First-principles data

When amorphous Hf0.51Sc0.25La0.24O1.552N0.135 is calculated with r2SCAN+rVV10 (remark: a learned potential made the glass), the density is 7.460 g cm⁻³, the elastic modulus (E) is 123 GPa, the avg. CN of cations is 6.26, the mean nearest-neighbour bond distance is 2.213 Å and the formation energy is -3.59 eV atom⁻¹.

We ran r2SCAN on amorphous (Ta2O5)0.493(HfO2)0.194(SiO2)0.179(ZrO2)0.134 (remark: a learned potential made the glass) and found that its static relative permittivity ε_r is 17.2.

When amorphous Ta34Zr30Y20Sc16 oxide is calculated with r2SCAN (remark: a learned potential made the glass), the static relative permittivity ε_r is 20.0.

We ran r2SCAN with HSE06's shift on amorphous (HfO2)0.659(Al2O3)0.198(SiO2)0.144 (remark: a learned potential made the glass) and found that its calculated Tauc band gap is 5.70 eV and its n(633 nm) is 1.905.

When amorphous (Al2O3)0.421(B2O3)0.231(SiO2)0.347 is calculated with r2SCAN (remark: a learned potential made the glass), the static relative permittivity ε_r is 5.74.

When amorphous (Al2O3)0.575(SiO2)0.425 is calculated with r2SCAN+rVV10 (remark: a learned potential made the glass), the density is 2.919 g cm⁻³, the elastic modulus (E) is 128 GPa, the avg. CN of cations is 4.41, the mean nearest-neighbour bond distance is 1.768 Å and the formation energy is -3.12 eV atom⁻¹.

We ran HSE06 on amorphous Si58Al28Y14 oxynitride with 36% N (remark: a learned potential made the glass) and found that its calculated electronic band gap taking tail states into account is 4.66 eV.

When amorphous B39H35N26 at 1.960 g/cm³ is calculated with r2SCAN with HSE06's shift (remark: a learned potential made the glass; this method failed a lab check: refractive index), the n(633 nm) is 2.075.